{"formula": "InGaZnO4 in the amorphous phase", "case": "O atom (bonded to 1 In, 1 Ga and 1 Zn; 2.94 Å from the defect) at an O vacancy holding one H (charge +1; as H on metal; the missing O was bonded to 2 In, 1 Ga and 1 Zn; nearest metals Ga at 1.7 Å, In at 2.4 Å, Zn at 2.6 Å, In at 2.8 Å and Zn at 3.2 Å)", "xc": "HSE06 on r²SCAN geometries", "remark": "such values missed their lab check; a learned potential made the glass", "¹⁷O C_Q [MHz]": 6.01}